Computed values

We ran DFT-LDA on cubic K3Sb (Fm-3m) (remark: without LO-TO splitting) and found that its highest phonon wavenumber at q = 0 (without LO–TO splitting) is 122 1/cm. When Ba2ZrTiS6 (#164) (under biaxial strain of -2.4% in the (11-20) plane) is calculated with DFT (PBEsol), the mean atomic volume is 22.6 Å³/atom. We ran HSE06@PBE on Mg6WSeO12 (#148) and found that its theoretical energy gap is 4.56 eV. When Pd2NiPtGe4 (Pm) (+1.5% biaxial strain in the (100) plane) is calculated with DFT (PBEsol), the distance from Ni to its farthest first-shell neighbor is 2.554 Å and the (100) out-of-plane strain is -1.536 %. When ZnCr2O4 (I41/amd) is calculated with DFT-LDA, the theoretical min. direct gap is 1.069 eV. We ran DFT (PBEsol) on Sn2CSi (P-4m2) and found that its mean atomic volume is 21.0 Å³/atom. When a nanosheet of ReSTe is calculated with r2SCAN meta-GGA (remark: doubtful), the work function φ is 3.82 eV. When ScAlSi2O7 (#5) is calculated with GLLB-SC, the theoretical energy gap is 8.15 eV.